Simulation summary

AlEt3 adsorbed on hydroxylated wurtzite ZnO(0001), with 5.6 bridging OH per nm², coverage 0.92 per nm², reacted: split into AlC4H10 (on O) and C2H5 (on Zn), 1 Al-C bond opened by r2SCAN+rVV10 (remark: not checked against measurements; the slab has an unscreened polarization field; counts from the monomer, though the vapour can be largely dimers; other products may be lower) → adsorption energy of the reacted state relative to the gas-phase molecule (negative if exothermic) -3.62 eV
iPrOH adsorbed on bare monoclinic HfO2(001), coverage 0.95 per nm², reacted: split into C3H7O (on Hf) and H (on O), 1 O-H bond opened by r2SCAN+rVV10 (remark: the surface is metastable, as it has a lower form; other products may be lower) → adsorption energy of the reacted state relative to the gas-phase molecule (negative if exothermic) -2.99 eV
InMe3 adsorbed on Ge(111), with one H on each top Ge atom, coverage 0.80 per nm², reacted: split into InC2H6 (on Ge) and CH4 (with H from the surface, unbound), 1 In-C bond opened by HSE06-D3//r2SCAN+rVV10 (remark: not checked against measurements; other products may be lower) → adsorption energy of the reacted state relative to the gas-phase molecule (negative if exothermic) -1.79 eV
NF3 adsorbed on OH/H2O-terminated GaN(0001), 3 OH and 1 H2O per 4 top Ga atoms, coverage 0.95 per nm², reacted: split into NOF (with O from the surface, unbound) and 2 × F (on Ga), 2 F-N bonds opened by rev-vdW-DF2//r2SCAN+rVV10 (remark: not checked against measurements; the slab has an unscreened polarization field; the surface is metastable, as it has a lower form; other products may be lower) → adsorption energy of the reacted state relative to the gas-phase molecule (negative if exothermic) -3.92 eV
SiH3(NMe2) adsorbed on bare monoclinic ZrO2(001), coverage 0.93 per nm², reacted: split into SiC2H8N (on O and Zr) and H (on Zr), 1 Si-H bond opened by ωB97M-V//r2SCAN+rVV10 (remark: not checked against measurements; the surface is metastable, as it has a lower form; other products may be lower) → adsorption energy of the reacted state relative to the gas-phase molecule (negative if exothermic) -2.96 eV
O3 adsorbed on β-Si3N4(0001) carrying 6.0 Cl atoms and 6.0 NH groups per square nanometre, coverage 0.67 per nm², reacted: O3Cl (with Cl from the surface, on Si) by RPBE-D3//r2SCAN+rVV10 (remark: not checked against measurements; other products may be lower) → adsorption energy of the reacted state relative to the gas-phase molecule (negative if exothermic) -0.10 eV